Calculated properties

According to r²SCAN, Sr₃Zn₄Ge₄ (Immm, orthorhombic) has a C_abs/V of a small sphere in water (400–700 nm) of 11 μm²/μm³ and a C_abs/V of a small sphere in water (700–1350 nm) of 6.3 μm²/μm³. At the r2SCAN+U level, U₂CmO₆ (Cc, monoclinic) shows a number of electrons in occupied 6d states per U atom of 1.4, a band center ε_6d − E_VBM of occupied U states of -5.42 eV, a number of electrons in occupied 5f states per U atom of 2.6, a band center ε_5f − E_VBM of occupied U states of -2.09 eV, a Cm 6d orbital occupancy per atom of 1.1 and a mean energy of filled Cm 6d states referenced to the top of the valence band of -4.72 eV. At the r2SCAN+rVV10 level, TlLaP₂Se₆ (P2₁/c, monoclinic) shows a conduction-band density-of-states effective mass of 3.7 m_0, a conduction-band effective DOS at room temperature of 1.8e+20 cm⁻³, an energy separation between the two lowest conduction bands of 0.00 eV, a hole eff. mass of 1.8 m_0, a hole DOS effective mass of 2.4 m_0 and an effective density of states for holes at room temperature of 9.5e+19 cm⁻³. At the r²SCAN level, Cs₂Al₂GeSi (P4mm, tetragonal) shows a number of electrons in occupied 5p states per Cs atom of 5.9, an occupied Cs 5p band center relative to the Fermi level of -10.27 eV, a number of electrons in occupied 3p states per Al atom of 1.9, an occupied Al 3p band center relative to the Fermi level of -4.27 eV, a number of electrons in occupied 4s states per Ge atom of 1.4 and an occupied Ge 4s band center relative to the Fermi level of -7.71 eV. At the r2SCAN+rVV10 level, AgCu₃In₄Te₈ (P1, triclinic) shows a K/μ of 2.60, a longitudinal wave speed c_L of 3.55 km s⁻¹, a shear-wave speed c_s of 1.79 km s⁻¹, an average elastic wave velocity v_m of 2.01 km s⁻¹, a Θ_D of 191 K and a minimum lattice contribution to the thermal conductivity of 0.40 W/m·K. According to r2SCAN shifted to the HSE06 gap + SOC, Bi3(Se2O5)(SeO3)3F (P21) has an optical absorption edge at 1 μm⁻¹ (direct transitions only) of 4.30 eV, a calculated excess of the optical onset over the energy gap of 0.01 eV, an optical absorption edge at 10 μm⁻¹ (direct transitions only) of 4.46 eV, an absorption coefficient at 589 nm from direct transitions of 0.00 per μm and an ideal solar cell efficiency η (thickness L = 0.5 μm, direct absorption) of 0.0 %. At the r²SCAN level, Ca2Y2Rh3 (R-3m) shows a D(E_F) of 0.44 per eV per atom. According to r2SCAN+rVV10 shifted to the HSE06 gap, Cs₂Sr₂AsP (P4mm, tetragonal) has a calculated excess of the optical onset over the energy gap of 0.30 eV, an optical absorption edge at 10 μm⁻¹ (direct transitions only) of 2.61 eV, an absorption coefficient at 589 nm from direct transitions of 0.72 per μm and an ideal solar cell efficiency η (thickness L = 0.5 μm, direct absorption) of 16.1 %. At the r²SCAN level, YH₃ (P6₃cm, hexagonal) shows an effective mass of electrons in the (001) plane of 0.46 m_0 and an electron effective mass along c of 0.51 m_0. According to r²SCAN, Cu3Ta7O19 (P63/m) has a linear pressure coefficient of E_g of 11.6 meV/GPa, a calculated dE_g/d ln V of -2.49 eV, a calculated volume deformation potential of the minimum direct band gap of -2.86 eV and a bulk modulus of elasticity of 215 GPa. According to r²SCAN, ScCoRu₂C (P4/mmm, tetragonal) has a ΔH_f of -0.3 eV per atom. At the r²SCAN level, CaMg₆In₄ (P6̄m2, hexagonal) shows a B_0 of 42 GPa.